First-principles data

MgCd4Se5 (space group R3m) by SCAN+rVV10 (remark: doubtful: it includes the strain energy of another functional's geometry) => formation energy -0.82 eV/atom
Mg2SiO4 (space group Fd-3m) by PBEsol => formation energy -2.88 eV/atom [expt.: formation enthalpy = -2127 kJ/mol (ringwoodite, 298 K)]